According to DFT-r2SCAN, a Si–Zn defect pair (SiGa–ZnGa) in β-gallium oxide (C2/m) (charge +1, at a 4-fold site of Ga, C1 symmetry, local vibrational mode: the 2nd highest of 4, mainly a stretch of O-Si) has a normalized kinetic energy distribution (KED) weight in the mode for a neighboring O atom 1.65 Å away from the defect's Si of 0.41, a fraction of the mode's kinetic energy localized on the defect's Si atom of 0.35, a normalized kinetic energy distribution (KED) weight in the mode for a neighboring O atom 1.67 Å away from the defect's Si of 0.08 and a normalized kinetic energy distribution (KED) weight in the mode for a neighboring O atom 1.66 Å away from the defect's Si of 0.03.
According to DFT-r2SCAN, an Al–O defect pair (Al$_{\mathrm{Y}}$–O$_{\mathrm{i}}$) in C-type yttrium oxide (charge +2, C1 symmetry, local vibrational mode: the highest of 3) has a fraction of the mode's kinetic energy localized on the defect's O atom of 0.53, a squared amplitude of the normalized mass-weighted eigenvector on one O atom at a distance of 1.45 Å from the defect O of 0.24, a squared amplitude of the normalized mass-weighted eigenvector on one O atom at a distance of 1.46 Å from the defect O of 0.21 and a vibration angle of the defect's O atom from a ⟨111⟩ direction of 21 °.
At the DFT-r2SCAN level, a Ga–Mg defect pair (GaSi–MgSi) in 4H-silicon carbide (4H polytype, charge 0, Cs symmetry, local vibrational mode: the 2nd highest of 3, mostly of atoms other than the defect's Mg, in a phonon gap) shows a fraction of the mode's kinetic energy on a C atom 2.12 Å from the defect's Mg atom of 0.39, a fraction of the mode's kinetic energy on a C atom 2.15 Å from the defect's Mg atom of 0.22 and a fraction of the mode's kinetic energy localized on the defect's Mg atom of 0.03.
According to DFT-r2SCAN, Li on Ga's site in wurtzite GaN (P63mc) (charge -2, C3v symmetry, local vibrational mode: the 7th highest of 7, in a phonon gap) has a mode kinetic energy fraction on N at 2.02 Å from the defect Li atom (3rd highest value among 3 such neighbors) of 0.02 and an inclination to the c axis of the motion of the lithium atom in the defect of 4 °.
At the DFT-r2SCAN level, a Cd–O defect pair (CdGa–OP) in zinc blende gallium phosphide (F$\bar{4}$3m) (charge -2, Cs symmetry, local vibrational mode: the only one) shows a fraction of the mode's kinetic energy localized on the defect's O atom of 0.90, a kinetic energy fraction of the mode localized on the larger contributor of the 2 Ga neighbors at 1.87 Å from the defect O of 0.05, a lower of the kinetic energy distribution (KED) fractions for the 2 gallium atoms 1.87 Å from the defect's oxygen of 0.05 and a vibration angle of the defect's O atom from a ⟨110⟩ direction of 0 °.
At the DFT-r2SCAN level, an Al–Al defect pair (AlLa–AlLa) in hexagonal lanthanum oxide (charge 0, Ci but nearly C2h symmetry, local vibrational mode: the 6th highest of 7, mostly of atoms other than the defect's Al and Al) shows a fraction of the mode's kinetic energy on an O atom 1.77 Å from the defect's Al (largest fraction among 4 such atoms) of 0.18, a fractional contribution to the mode's kinetic energy from the 2nd largest contributor of 4 oxygen atoms 1.77 Å from the defect's aluminum of 0.17, a kinetic energy distribution (KED) fraction for the more strongly contributing of 2 O atoms located 1.81 Å from the defect Al of 0.17, a fractional contribution to the mode's kinetic energy from the smaller contributor of 2 oxygen atoms 1.81 Å from the defect's aluminum of 0.17, a mode kinetic energy fraction on O at 1.77 Å from the defect Al atom (3rd highest value among 4 such neighbors) of 0.14 and a weight in the mode's kinetic energy distribution (KED) of a single O at 1.77 Å from the defect Al, 4th highest of 4 such atoms of 0.14.
At the DFT-r2SCAN level, a Be–vacancy defect pair (BeIn–VP) in cubic indium phosphide (F$\bar{4}$3m) (charge 0, Cs symmetry, local vibrational mode: the 3rd highest of 9) (remark: less sure, as it changed much with one k-point; may lie within the host's longitudinal optical band) shows a modal KE fraction (nearby P, 3rd highest value of 3) of 0.06.
According to DFT-r2SCAN, a Cl–H defect pair (Cl$_{\mathrm{Te}}$–H$_{\mathrm{i}}$) in zinc blende cadmium telluride (F$\bar{4}$3m) (charge 0, Cs symmetry, local vibrational mode: the highest of 4, an asymmetric Cd-H-Cd stretch) has a fraction of the mode's kinetic energy localized on the defect's H atom of 1 and a vibration angle of the defect's H atom from a ⟨110⟩ direction of 2 °.
At the DFT-r2SCAN level, a N–Y defect pair (NO–YZr) in monoclinic zirconia (P2$_1$/c) (charge +4, at a 3-fold site of O, C1 symmetry, local vibrational mode: the 2nd highest of 3, mainly a stretch of O-N) (remark: the structure may be metastable in r2SCAN) shows a fraction of the mode's kinetic energy localized on the defect's N atom of 0.62 and a normalized kinetic energy distribution (KED) weight in the mode for a neighboring O atom 1.27 Å away from the defect's N of 0.35.
According to DFT-r2SCAN, a B–N defect pair (B$_{\mathrm{Al}}$–N$_{\mathrm{i}}$) in w-aluminum nitride (charge +3, Cs symmetry, local vibrational mode: the 2nd highest of 5) (remark: the structure may be metastable in r2SCAN) has a fraction of the mode's kinetic energy localized on the defect's B atom of 0.66, a kinetic energy distribution (KED) fraction for the more strongly contributing of 2 N atoms located 1.45 Å from the defect B of 0.16, a fractional contribution to the mode's kinetic energy from the smaller contributor of 2 nitrogen atoms 1.45 Å from the defect's boron of 0.16 and an inclination to the c axis of the motion of the boron atom in the defect of 89 °.
According to DFT-r2SCAN, a F–Si defect pair (FO–SiIn) in bixbyite indium oxide (Ia$\bar{3}$) (charge +2, C1 symmetry, local vibrational mode: the 3rd highest of 5) has a normalized kinetic energy distribution (KED) weight in the mode for a neighboring O atom 1.70 Å away from the defect's Si of 0.32, a fraction of the mode's kinetic energy localized on the defect's Si atom of 0.31, a normalized kinetic energy distribution (KED) weight in the mode for a neighboring O atom 1.69 Å away from the defect's Si of 0.28 and a vibration angle of the defect's Si atom from a ⟨100⟩ direction of 13 °.